Simulation summary

Crystal  Case  Functional  Remark  Result
one Ta atom on free-standing monolayer 1H-WSe2 with O in place of one Se of the upper face  where it lands from below  r²SCAN+rVV10  -  Bader charge on the Ta atom 0.57 e; atomic moment of tantalum by Hirshfeld analysis 3.56 μ_B; net magnetic moment (spin) 5 μ_B; minimum Ta–Se distance 2.65 Å
OH-terminated amorphous HfO2 (6.7 OH nm⁻²)  Ta atom (bonded to 5 Cl, and to O of the surface) of intact adsorbed TaCl5, adsorbed at a surface density of 0.84 × 10¹⁴ per cm²  r²SCAN on r²SCAN+rVV10 geometries  one small patch, and a learned potential made the glass; a bond of the surface opens  initial-state Bader charge of Ta (no core hole) 2.62 e; q_Bader(Ta) with the core hole (hole charge included) 2.35 e; adsorbate Bader electron gain in the core-hole state (overstates charge transfer) 0.31
single Ta atom on S-deficient freestanding monolayer 1T-ZrS2, with a closest pair of S atoms removed from the top and bottom surfaces  adatom at its binding site  r²SCAN+rVV10  -  Bader charge on the Ta atom 0.85 e; atomic moment of tantalum by Hirshfeld analysis 0.06 μ_B; net magnetic moment (spin) 1 μ_B; minimum Ta–S distance 2.33 Å; minimum Ta–Zr distance 2.89 Å
gaseous (tert-butylimido)tris(diethylamido)tantalum (Ta(NtBu)(NEt2)3)  Ta atom (bonded to 4 N), isolated molecule  r²SCAN on r²SCAN+rVV10 geometries  -  initial-state Bader charge of Ta (no core hole) 2.40 e; q_Bader(Ta) with the core hole (hole charge included) 2.16 e
Ta atom dissolved interstitially in amorphous W2N  initially placed in the largest voids and relaxed, averaged over sites  DFT-r2SCAN  a learned potential made the glass  atoms-in-molecules (AIM) charge on Ta at the saddle of the easiest diffusion jump 1.85 e; QTAIM atomic volume of Ta at the saddle point of the hop with the smallest migration barrier 12.4 Å3; magnetic moment of Ta at the saddle point of the lowest-barrier hop 0.0 μ_B; nearest-neighbor distance of Ta at the saddle point of the lowest-barrier hop 2.00 Å
Si(100)(2×1) with 0.5 ML OH and 0.5 ML H paired on each dimer, with OH confined to one side of the row  Ta atom (bonded to 5 N, and to O of the surface) of intact adsorbed Ta(NMe2)5, adsorbed at a surface density of 0.85 × 10¹⁴ per cm²  r²SCAN on r²SCAN+rVV10 geometries  -  initial-state Bader charge of Ta (no core hole) 2.61 e; q_Bader(Ta) with the core hole (hole charge included) 2.32 e; adsorbate Bader electron gain in the core-hole state (overstates charge transfer) 0.13
clean, distorted cubic TaN(100) surface  surface Ta atom (bonded to 5 N, and to Cl of the adsorbate; 0.6 Å below the adsorbate-free surface's top heavy atom; one of 2 alike) beside intact adsorbed AlCl3, adsorbed at a surface density of 0.65 × 10¹⁴ per cm²  r²SCAN on r²SCAN+rVV10 geometries  the thin slab distorts; the surface is metastable, as it has a lower form  initial-state Bader charge of Ta (no core hole) 1.71 e; q_Bader(Ta) with the core hole (hole charge included) 1.21 e
gaseous pentamethoxotantalum (Ta(OMe)5)  Ta atom (bonded to 5 O), isolated, in vacuum  r²SCAN on r²SCAN+rVV10 geometries  -  initial-state Bader charge of Ta (no core hole) 2.86 e; q_Bader(Ta) with the core hole (hole charge included) 2.72 e
metal-insulator-metal stack (amorphous SiO2, TaN(001) electrodes, O excess of 4.0 atoms/nm²)  Ta atom (bonded to 5 N at 2.15 to 2.29 Å and 2 Ta at 2.73 Å; in the electrode's outer plane) in a stack  DFT-r2SCAN  one small model of the interface  ground-state atoms-in-molecules (AIM) charge on Ta 1.73 e
OH-terminated amorphous InGaZnO4 (6.9 OH nm⁻²)  Ta atom (in Cl3HOTa; bonded to O and 3 Cl, and to 2 O of the surface) of the adsorbed product of the step O-TaCl4* + H2O → O-TaCl3(OH)* + HCl (earlier: TaCl5 binds at O-H and loses Cl as HCl), adsorbed at a surface density of 0.86 × 10¹⁴ per cm²  r²SCAN on r²SCAN+rVV10 geometries  one small patch, and a learned potential made the glass; the surface is metastable, as it has a lower form; the product may have lower forms; less sure, as electrons probably drifted into a level that the hole pulls down  q_Bader(Ta) with the core hole (hole charge included) 2.57 e; adsorbate Bader electron gain in the core-hole state (overstates charge transfer) 0.46
1T-SnS2 monolayer, free-standing, with one top-side S point vacancy and one Ta atom  landing site for approach from below  r²SCAN+rVV10  -  Bader charge on the Ta atom 2.00 e; atomic moment of tantalum by Hirshfeld analysis 0.25 μ_B; net magnetic moment (spin) 1 μ_B; minimum Ta–S distance 2.32 Å
cassiterite (SnO2)  Ga replacing Sn next to Ta replacing Sn, charge 0, atom: Ta with 6 O at 1.93 to 2.06 Å, part of the defect  DFT-r2SCAN  -  ground-state partial charge on tantalum from Bader analysis 2.98 e